Computed values

optB88-vdW//r²SCAN+rVV10 run on clean W(110), reaction Ru(EtCp)2 → Ru(EtCp)* + EtCp* (Ru(EtCp)2 = bis(ethylcyclopentadienyl)ruthenium) at a full inhibitor layer of butylphosphonic acid (bound by BuPO3H2 → PC4H10O3* + ½ H2; 5.4 per nm²), lateral cell area: 1.48 nm² (remark: not checked against measurements; a surface atom is drawn up, over an unknown barrier; from a constrained structure, not a true saddle; its electronic state is in doubt) finished: apparent barrier (transition state vs. separated reactants) = 8.64 eV, barrier height measured from the adsorbed state = 9.39 eV, inhibitor-induced shift in transition-state energy (inhibited minus uninhibited surface, each at its best site) = 11.40 eV
rev-vdW-DF2//r²SCAN+rVV10 run on NH₂/NH-terminated β-Si₃N₄(0001) (6.0 NH₂/nm², 6.0 NH/nm²), etch step (*N)2GeF2 + HF(g) + H2O(g) → (*N)GeF3···*NH + H2O(g) (HF adding across the Ge-N back bond, with H2O as the proton's relay; once the site has reacted with 1 HF; Ge in place of the reacting Si atom; the site also has a dative bond to *NH2), periodic slab with a lateral area of 1.50 nm² (remark: r2SCAN+rVV10 missed its lab check on barriers) finished: E(TS) − E(separated reactants) = -0.52 eV, ΔE‡_rev (adsorbed products → TS) = 0.53 eV
rev-vdW-DF2//r²SCAN+rVV10 run on clean Ru(0001), reaction [C2F3O2]* + Hf(NMe2)4 → NMe2* + [C2F3O2]Hf(NMe2)3* (Hf(NMe2)4 = tetrakis(dimethylamido)hafnium) at a full inhibitor layer of CF3COOH (bound by CF3COOH → C2O2F3* + ½ H2; 6.3 per nm²), less one molecule per cell,, lateral cell area: 1.57 nm² (remark: not checked against measurements; from a constrained structure, not a true saddle) finished: apparent barrier (transition state vs. separated reactants) = 1.30 eV
r²SCAN+rVV10 run on methylated amorphous SiO2 (a model of SiOCH), with 2.8 Si-CH3 and 1.4 OH per nm², reaction Ru(tmm)(CO)3 → Ru(tmm)(CO)2* + CO (Ru(tmm)(CO)3 = tricarbonyl(trimethylenemethane)ruthenium) at a full inhibitor layer of HCOOH (bound by HCOOH + OH* → CHO2* + H2O; 1.4 per nm²), 1.45 nm² cell (remark: not checked against measurements; an unconfirmed saddle; one patch of a glass that a learned potential made; the slab may have a lower form) finished: apparent barrier (transition state vs. separated reactants) = 1.26 eV, barrier height measured from the adsorbed state = 1.78 eV, inhibitor-induced shift in transition-state energy (inhibited minus uninhibited surface, each at its best site) = 0.06 eV
rev-vdW-DF2//r²SCAN+rVV10 run on a-HfO₂ (6.7 OH/nm²), reaction O-[C5H13O2Si]* + Hf(NMe2)4 → O-Hf(NMe2)3* + [C5H13O2Si]NMe2* (Hf(NMe2)4 = tetrakis(dimethylamido)hafnium) at a full inhibitor layer of trimethoxy(propyl)silane (bound by Si(nPr)(OMe)3 + H* → SiC5H13O2* + CH4O; 2.5 per nm²), less one molecule per cell,, lateral cell area: 1.19 nm² (remark: not checked against measurements; from a constrained structure, not a true saddle; one patch of a glass that a learned potential made; the true top may be higher) finished: apparent barrier (transition state vs. separated reactants) = 0.69 eV, barrier height measured from the adsorbed state = 1.48 eV
optB88-vdW//r²SCAN+rVV10 run on a-Al₂O₃ (7.2 OH/nm²), reaction [C5H7O2]* + Hf(NMe2)4 → NMe2* + [C5H7O2]Hf(NMe2)3* (Hf(NMe2)4 = tetrakis(dimethylamido)hafnium) at a full inhibitor layer of acetylacetone (enol) (bound by Hacac + OH* → C5H7O2* + H2O; 3.6 per nm²), less one molecule per cell,, lateral cell area: 1.11 nm² (remark: not checked against measurements; an unconfirmed saddle; one patch of a glass that a learned potential made; the slab has a lower form) finished: apparent barrier (transition state vs. separated reactants) = 1.34 eV, barrier height measured from the adsorbed state = 2.41 eV